crystal & space group & case & theory & remark & log₁₀ solubility of O (O/host atomic ratio) at 100 °C & log₁₀ solubility of O (O/host atomic ratio) at 400 °C & log₁₀ solubility of O (O/host atomic ratio) at 800 °C \\
\hline
TiC (titanium carbide) & Fm3̄m & oxygen interstitial (Oᵢ), host C forced off its site and replaced there by O, exposed to 1 bar O₂ gas, compound formation suppressed & r²SCAN & not checked against measurements; beyond the dilute limit, so only a formal value & 11.3 & 4.5 & 1.4 \\
WN (tungsten mononitride) & Pm3̄m & oxygen interstitial (Oᵢ), O on the N site with the host atom pushed off it, p(H₂O) = p(H₂) = 1 bar, assuming no compound formation & r²SCAN & not checked against measurements; the lowest interstitial has a host atom off its site, which may take a high barrier to reach; in the undisturbed crystal it would dissolve less, bind to vacancies much more strongly and perhaps move faster & -3.9 & -3.0 & -2.4 \\
V₂AlC (vanadium aluminum carbide) & P6₃/mmc & oxygen interstitial (Oᵢ), O₂ partial pressure of 1 bar, provided no compound precipitates & PBEsol on rescaled r2SCAN geometries & not checked against measurements; beyond the dilute limit, so only a formal value & 37.2 & 18.2 & 9.5 \\